Simulation summary

At the HSE06 ΔSCF on r2SCAN geometries level, a Ga atom (neighbours O at 1.83, 1.87 and 1.88 Å; H at 1.62 Å; nearest metal Ga at 2.97 Å; 1.62 Å from the defect) at an O vacancy holding one H (charge -1; as H on metal; the missing O was bonded to 1 In, 1 Ga and 2 Zn; nearest metals Ga at 1.9 Å, Zn at 2.0 Å, In at 2.2 Å, Zn at 2.7 Å and Ga at 3.5 Å) in amorphous InGaZnO$_4$ with a low mass density of 5.53 g cm⁻³ (remark: not checked against measurements; a learned potential made the glass; it may ionize in a larger cell; metals trap two of the electrons, and in HSE06 such forms are almost never as stable as charge +1; without the cell's charged background, about 0.2 eV higher per unit of positive charge) shows a Ga 2p binding energy relative to the average for gallium in the defect-free film of 0.17 eV.
According to rev-vdW-DF2, the band of the C-H stretch of CH bonded to two C (5 modes per cell) at the reacting site after the step O-H* + SiPh(OMe)3 → O-SiPh(OMe)2* + MeOH on α-cristobalite SiO$_2$(101) surface with 4.9 single silanol groups per nm² (in-plane cell area of 1.6 nm²) (remark: not checked against measurements; the product may have lower forms) has an absolute IR intensity A per cell (E-field perpendicular to the surface) of 16 km/mol.
At the GGA-PBEsol level, interstitial N at the Σ7 (321)[-111] symmetric tilt grain boundary in CsCl-type RuAl (Γ = 1/1.00 atoms/nm²) (remark: not checked against measurements) shows a minimum segregation energy over all sites, referenced to an interstitial site in bulk RuAl (negative = attractive) of -0.79 eV.
According to LC-ωPBE-D3(BJ)/SMD//B3LYP-D4, aqueous-phase HCl attack cleaving the Ge–N linkage of the Ge(OH)$_3$-NH$_2$ cluster representing an oxidized germanium nitride surface (associative mechanism, 3 additional explicit waters, preformed etchant complex at 1 mol/L) (remark: this method missed its lab check; the change with temperature is unreliable) has a log10 of the Eyring rate constant per bond (s⁻¹) at 80 °C and 1 M preassociated etchant of 7.4.
At the r2SCAN+rVV10 level, Cu_5 on TiN(111) with the next N plane completely substituted by O (lowest-energy 2D structure, lying flat) (remark: an idealized termination; the flat form isn't level) shows a shortest Cu-Cu bond length in the cluster of 2.29 Å, a minimum distance to surface O atoms of 1.91 Å, a total Bader charge of the cluster of 1.32 e, a μ$_{spin}$(cluster), Hirshfeld of 0.3 Bohr magnetons and an adhesion energy of the cluster to the support, without cluster relaxation energy (positive = attractive) of 3.88 eV.
At the optB88-vdW//r2SCAN+rVV10 level, the reaction Ru(EtCp)(dmpd) → Ru(EtCp)* + dmpd* (Ru(EtCp)(dmpd) = (2,4-dimethylpentadienyl)(ethylcyclopentadienyl)ruthenium) on clean molybdenum (110) surface (A = 1.12 nm² per cell) (remark: r2SCAN+rVV10 missed its lab check on barriers; a higher saddle may lie on the way) shows a transition-state energy relative to the separated reactants of -2.46 eV and a largest on-path barrier, referenced to a local minimum along the path of 0.66 eV.
At the PBEsol at r2SCAN's lattice level, a H$_{\mathrm{i}}$ center in HZO (space group Pc, monoclinic) (polar orthorhombic phase, Hf and Zr in alternate (001) planes, charge +1, C1 symmetry, local vibrational mode: the 2nd highest of 3, a bend or wag of H across its bond to O) shows a harm. freq. of 927 cm^-1.
According to GGA-PBEsol, polar o-Hf$_{0.5}$Zr$_{0.5}$O$_2$ with 3.12% of the cations replaced by Co and 1.56% of the O sites left vacant as compensation (fully relaxed at zero stress, one Zr$_{16}$Hf$_{15}$CoO$_{63}$ special quasirandom structure, uniform switching path that exchanges the polar and spacer layers) (remark: not checked against measurements) has a transition-state energy for polarization switching, relative to the initial polar state of 54.5 meV per formula unit, a total energy change on polarization reversal with the dopant configuration frozen of 19.6 meV per formula unit and a P$_s$ along c (ΔP/2) of 51.0 μC/cm².
According to r2SCAN+rVV10, the reaction RuCp2 → C10H9Ru* + H* (dissociative adsorption) on pristine Pt(111) surface (A = 1.07 nm² per surface cell) (remark: this method missed its lab check on barriers; a barrierless path may exist; a higher saddle may lie on the way; a lower path may exist; its electronic state is in doubt; the saddle covers only a later part of the step) has a barrier height with respect to the start of the path of 0.77 eV, a transition-state energy relative to the separated reactants of -0.99 eV, an activation energy of the reverse reaction of 0.46 eV and a ΔE‡_overall, largest rise from any state to a subsequent one of 0.77 eV.
According to rev-vdW-DF2, the reaction SiHN(C(CH3)(NCH3))(CH3)* → Me-amd* + SiH* on Ru(10-11) (Me-amd: N,N'-dimethylacetamidinate) (remark: this method missed its lab check) has an E$_a$ from the adsorbed reactant of 0.37 eV.
According to rev-vdW-DF2, an ordered monolayer of the sulfonic acid C4H10O3S (R-SO3H → RSO3* + H*, R = butyl, H* on a surface anion) on clean monoclinic HfO$_2$($\bar{1}$11) (remark: this kind of calculation missed its lab check) has a more stable of the coverages 2.29 and 4.58 by energy per molecule of 2.29 molecules/nm².
According to PBEsol on r2SCAN+rVV10 geometries, a free-standing α-Al$_2$O$_3$(0001) slab (corundum, R$\bar{3}$c) with 7 cation layers (indexed on a 4.8 × 4.8 × 13.0 Å cell, 2×2 cell, bare, doped with 1 Y for Al per 78 Å² cell, dopants in the middle layers) (remark: not checked against measurements) has a solution energy (taking up bixbyite Y2O3 and giving off corundum) of 2.514 eV per Y and a magnitude of the doping-induced change in the vacuum-level step of 0.36 eV.
According to GGA-PBEsol, tetragonal ZrO$_2$:Al,Ta (P42/nmc, 6.25% Al and 6.25% Ta relative to all cations) (fully relaxed Zr$_{28}$Al$_2$Ta$_2$O$_{64}$ supercell, one special quasi-random structure) (remark: not checked against measurements) has a computed energy band gap (counting any defect levels) of 3.8 eV.
According to scalar-relativistic MP2, a single gas-phase pair of neutral C and Y atoms (lowest-energy state found, with respect to the isolated atoms) (remark: not checked against measurements) has an interatomic potential energy U(r) at r = 1.5 Å of -0.628 eV and an interatomic potential energy U(r) at r = 1.6 Å of -2.091 eV.
According to B2GP-PLYP-D3(BJ)//ωB97X-D3(BJ), the electron-induced fragmentation of a free Au(NH$_3$) molecule into a singly charged gold cation, neutral NH$_3$ and 2 outgoing electrons (remark: not checked against measurements) has a thermochemical threshold at 0 K of 9.75 eV.
At the PBEsol on r2SCAN+rVV10 geometries level, the 10-cation-layer free-standing (110) slab of NaCl-type MgO (Fm-3m) ((2×2) cell, 3 H$_2$O(ads)/50 Å² on each side) (remark: not checked against measurements; sensitive to the arrangement of H) shows an absolute difference in E$_{vac}$ between the top and bottom surfaces of 0.14 eV.